First-principles data

r²SCAN+SOC run on AgPt3 (R-3m), (11-20) face, t_film = 5.5 Å finished: near-Fermi-level density of states (DOS, window half-width ≈ 0.2 eV) = 1.254 states/eV per atom
DD-PBE0 run on VZnO3 (Cmcm), Cl-on-O substitution (4-fold site), substituted fraction x = 1/18 finished: calculated energy gap between occupied and unoccupied states = 1.151 eV, net spin magnetization integrated over the cell = 7 Bohr magnetons, largest on-site spin moment = 1.713 Bohr magnetons
HSEsol run on AlGa4Co5 (P4/mmm), (110) face, t_film = 8.0 Å (remark: doubtful: it includes the strain energy of another functional's geometry) finished: E_surf = 2.16 J/m2
PET-MAD-S 1.6 (machine-learned potential) run on Hg2CdS2Se (Cmc2_1), (010) face, t_film = 3.6 Å finished: E_surf = 0.22 J/m2
hybrid DFT (HSE06) run on InCdCsP2 (C2/m), Se-on-P substitution (3-fold site), substituted fraction x = 1/12 (remark: doubtful) finished: ΔE_sub = -0.60 eV
hybrid DFT (HSE06) run on Zr2Mg3 (R-3m), (0001) face, t_film = 12.9 Å (remark: doubtful: it includes the strain energy of another functional's geometry) finished: E_surf = 2.28 J/m2
TPSS run on CdTe (Pnma), (001) face, t_film = 15.3 Å finished: ionisation energy = 5.29 eV [measured: CdTe (F-43m): ionisation energy 5.7 eV]
r²SCAN+SOC run on Zn3S2Se (P6_3mc), Cd-on-Zn substitution (next to 3 S and 1 Se), substituted fraction x = 1/24 finished: ΔE_sub = 0.37 eV
DFT (PBEsol) run on ZnCdMg2Se4 (I-42m) finished: calculated largest Eg near the Fermi energy = 1.589 eV, calculated energy gap between occupied and unoccupied states = 1.589 eV
DFT (PBEsol) run on HgIn4Te3 (P2/c) finished: E_f = -0.22 eV per atom
hybrid DFT (HSE06) run on BaAg3In (I4mm), (100) surface, 10.0 Å film (remark: doubtful: it includes the strain energy of another functional's geometry) finished: E_surf = 0.60 J/m2
DFT (r2SCAN) run on Pb2SnSSe2 (P-3m1), Sb substituting for Sn, 1 in 4 finished: cell length a = 4.303 Å, lattice constant c = 10.39 Å, avg. dopant–NN distance (6 neighbors) = 2.947 Å, relative change in volume per atom = -0.259 %